Formula  Symmetry  Theory  CIE L*  CIELAB red-green coordinate a*  b* value  Chroma (C*ab)
AuGeSb  C2  r2SCAN+rVV10  81  1  -1  2
Y3AgGa2  P4/mmm  r2SCAN  82  1  -1  1
Ba2PtSbN  P4/mmm  r2SCAN+rVV10  72  -2  11  12
SrPt2GaGe  P4/nmm  r2SCAN  85  -2  15  15
CrIr2Pd  R-3m  r2SCAN  86  1  2  2
Yb2In3Ga  P3m1  r2SCAN  85  -3  4  5
SrPtAs  P63/mmc  r2SCAN  79  0.00  26  26
Mn3Fe4  I4/mmm  r2SCAN  83  -1  4  4
HfRuGa  P-62m  r2SCAN  72  0.00  -7  7
La2CuAu3  Pmm2  r2SCAN  77  9  10  14
SrMg2Ga  Cmcm  r2SCAN  85  0.00  -1  1
La3ZrP5  P63/mcm  r2SCAN  71  1  0.00  1